ScClF2 (No. 123) by r²SCAN -> formation energy from the elements -3.62 eV/atom